Mg3Cd2HgS6 (#156), Ga on the Hg site, on 1 of 4 sublattice sites / r2SCAN meta-GGA / substitution energy: -0.33 eV
ZrSSe (#10), sheet, 1-layer-thick film / vdW-DF / computed smallest direct gap: 0.750 eV
Zr2Ir6B (#225) / rev-vdW-DF2 / density of states within about 0.2 eV of the Fermi level: 0.394 states/eV per atom
Na2SVO4F3 (P-1), neutral Na vacancy (next to 2 F and 5 O), 44-atom cell / HSE06 hybrid DFT / net spin moment of the cell: 7 μB
VSn (I4/mmm) / PET-OMat-S (machine-learned potential) / volume: 19.5 Å³/atom
Nb3Te4 (#176), Sc on the Nb site, 16.7% Sc substitution / WC / density of states within about 0.4 eV of the Fermi level: 0.497 states/eV per atom
molybdenum(VI) dichloride dioxide (#26), sheet, 1-layer-thick film / mTASK / ionization energy: 8.75 eV
Ru5Pt4 (#139), (110) face, 11.5 Å thick film / HISS / computed band gap: 0.00 eV
Zr2PtGa2 (#127) / DFT (PBEsol) / lattice constant a: 6.487 Å / lattice constant c: 4.146 Å
TiW2NbSe8 (#187), Mo on the W site, on 1 of 8 sublattice sites / HSE06 hybrid DFT (remark: doubtful: the cells may differ in a second way, such as a distortion that only some of them made, so their differences needn't come from the stated change) / density of states within about 0.4 eV of the Fermi level: 0.217 states/eV per atom
Pt4Zn3Ga (#12), Al on the Ga site, on 1 of 4 sublattice sites / r2SCAN meta-GGA / density of states within about 0.4 eV of the Fermi level: 0.206 states/eV per atom
Cu2Ge3O8 (C2/m), (100) surface, 4.8 Å film / r2SCAN+D3(BJ) (remark: not the ground state) / net magnetic moment: 0.15 μB/atom